GaAl3As2PSb (space group Pm), -0.5% biaxial strain in the (001) plane
functional: r²SCAN
lowest ω_opt(Γ) (< 0 if imaginary): 58.50 1/cm

HfNbCu2Si4 (space group P4mm)
functional: GGA-PBEsol
lowest ω_opt(Γ) (< 0 if imaginary): 125.9 1/cm
300 K lattice-scattering resistivity in the basal plane: 15.12 uOhm cm
phonon resistivity ρ_ph parallel to c at T = 300 K: 62.98 uOhm cm
electron-phonon coupling parameter: 0.180
300 K electron mean free path: 16.76 nm

intermetallic TiNi₂ (space group Cmcm, #63)
functional: r²SCAN
lowest ω_opt(Γ) (< 0 if imaginary): 121.7 1/cm

Ge3S4Te2 (space group P3m1), on the lattice of Sn3S4Te2
functional: r2SCAN+rVV10
lowest ω_opt(Γ) (< 0 if imaginary): 11.05 1/cm

In2AlBi3 (space group Cm), on the lattice of In2AlSb3
functional: r²SCAN
lowest ω_opt(Γ) (< 0 if imaginary): 31.50 1/cm

Ca₄Zn₂SbAsBi₂ (space group Cm, #8)
functional: r²SCAN
lowest ω_opt(Γ) (< 0 if imaginary): 50.01 1/cm

1T-titanium ditelluride (space group P3̄m1, #164), lattice parameters set to TaTe₂ values
functional: HSE06+D3(BJ)
lowest ω_opt(Γ) (< 0 if imaginary): 108.6 1/cm

zinc-blende ZnS (space group F4̄3m, #216), +2% axial strain in the [001] direction
functional: r²SCAN
lowest ω_opt(Γ) (< 0 if imaginary): 269.3 1/cm
mean high-frequency relative permittivity: 5.435
zero-frequency electronic refractive index (directional average): 2.331
n_e − n_o: 0.021
experiment: unstrained ZnS (cubic, F-43m): electronic permittivity 5.13, refractive index 2.35 (at 633 nm, bulk, mean index); unstrained ZnS (wurtzite, P63mc): size of the birefringence 0.02

tetraarsenic triselenide (space group R3̄m, #166)
functional: r2SCAN+D3(BJ)
lowest ω_opt(Γ) (< 0 if imaginary): 25.17 1/cm

cadmium metavanadate (space group C2/m, #12)
functional: GGA-PBEsol
lowest ω_opt(Γ) (< 0 if imaginary): 98.95 1/cm
mean high-frequency relative permittivity: 4.660
zero-frequency electronic refractive index (directional average): 2.159

Ru₃Si (ruthenium silicide) (space group Fm3̄m, #225), lattice parameters set to Fe₃Si values
functional: HSE
lowest ω_opt(Γ) (< 0 if imaginary): 247.3 1/cm

Cd₂Zn₃S₃Se₂ (space group R3m, #160)
functional: GGA-PBEsol
lowest ω_opt(Γ) (< 0 if imaginary): 28.61 1/cm

Rb₂AuCuSe₂ (rubidium gold copper selenide) (space group C2/m, #12), lattice parameters set to Rb₂AuCuTe₂ values
functional: PET-OMAD-S (machine-learned potential)
lowest ω_opt(Γ) (< 0 if imaginary): 27.81 1/cm

intermetallic Mg₂CoZn₂Hg (space group C2/m, #12)
functional: r²SCAN
lowest ω_opt(Γ) (< 0 if imaginary): 50.62 1/cm

ScBiSbInO6 (space group R3), at 2 GPa
functional: GGA-PBEsol
lowest ω_opt(Γ) (< 0 if imaginary): 89.75 1/cm
mean high-frequency relative permittivity: 5.839
zero-frequency electronic refractive index (directional average): 2.416
n_e − n_o: -0.119

intermetallic Zr₂AgAuZn₂ (space group P6̄m2, #187)
functional: HSE
lowest ω_opt(Γ) (< 0 if imaginary): 81.38 1/cm